Computed values

## amorphous InGaZnO4, O atom (bonded to 1 In, 1 Ga and 1 Zn; 3.45 Å from the defect) at an O vacancy (charge 0; the missing O was bonded to 2 In and 2 Zn; nearest metals In at 1.4 Å, Zn at 1.8 Å, In at 2.4 Å, Zn at 2.8 Å and In at 3.8 Å)
HSE06 on r²SCAN geometries results
remark: such values missed their lab check; a learned potential made the glass
electric quadrupole coupling constant C_Q of the O-17 nucleus: 5.92 MHz

## α-cristobalite SiO2(101) with 4.9 single silanols per nm², etch step (*O)3SiF + HF(g) → (*O)2SiF2 + *OH (HF breaking the Si-O back bond), 1.63 nm² cell
r²SCAN+rVV10 results
new silicon–fluorine bond length in the product: 1.58 Å
new oxygen–hydrogen bond length in the product: 0.96 Å

## Ru(Me-amd) adsorbed on Ru(10-11), Me-amd: N,N'-dimethylacetamidinate
rev-vdW-DF2 results
q_ads (Bader): -0.52 e
work function change upon adsorption at one adsorbate per 0.93 nm²: -1.28 eV
maximum harmonic vibrational wavenumber of the adsorbate: 3024 cm^-1

## amorphous HfO2 surface bearing 6.7 OH groups per nm², reaction O-H* + Hf(NMe2)4 → O-Hf(NMe2)3* + HNMe2 (Hf(NMe2)4 = tetrakis(dimethylamido)hafnium) at a full inhibitor layer of bis(dimethylamino)dimethylsilane (bound by SiMe2(NMe2)2 + H* → SiC4H12N* + C2H7N; 1.7 per nm²), supercell area 1.19 nm², p_gas = 10 Pa
transition-state theory on ωB97M-V//r²SCAN+rVV10 results
remark: not checked against measurements; from a constrained structure, not a true saddle; includes a rearrangement of the surface; one patch of a glass that a learned potential made; the top may be a constrained point on the way into the layer; with estimated vibrations
log10 of the net turnover frequency in s⁻¹ at 150 °C, neglecting competing reactions: -8.2
log10 of the net turnover frequency in s⁻¹ at 250 °C, neglecting competing reactions: -8.1
log10 of the net turnover frequency in s⁻¹ at 350 °C, neglecting competing reactions: -8.1